1. amorphous InGaZnO4 of low density (5.53 g/cm³), O atom (neighbours Zn at 2.04 Å (which has 4 O), In at 2.17 Å (5 O), In at 2.22 Å (5 O), In at 2.30 Å (4 O); 2.48 Å from the defect) at an O vacancy (charge +1; the missing O was bonded to 3 In; nearest metals In at 2.1 Å, In at 2.3 Å, In at 2.4 Å, Ga at 3.6 Å and Zn at 3.7 Å): LAK on r²SCAN geometries (remark: a learned potential made the glass; this form is never the stable one in HSE06) atomic s spin population ρs in the PAW sphere 0.011 electrons, p-projected spin density integrated over the atomic PAW sphere 0.068 electrons